DFT results

| Crystal | System | Theory | Remark | Vertical transition level εv(+2 → +1) above the orthorhombic Hf0.5Zr0.5O2 valence band maximum [eV] | Ionic relaxation energy in charge state +1 after a vertical transition from charge state +2 [eV] | Mass-weighted structural difference between the equilibrium geometries in charge states +2 and +1 [amu^½ Å] |
|---|---|---|---|---|---|---|
| interstitial O near the orthorhombic Hf0.5Zr0.5O2(100)/amorphous Al2O3 interface | 0.6 Å into the orthorhombic Hf0.5Zr0.5O2 from interface 1, bonded to 1 Al + 1 Hf + 1 O + 1 Zr at charge +2, bonded to 1 Al + 1 Hf + 1 Zr at charge -2 | HSE06 hybrid DFT | one site in one model; a metastable level; the defect moves or rebonds away from this site; this method missed its lab check; includes rebonding | 5.62 | 4.05 | 8.5 |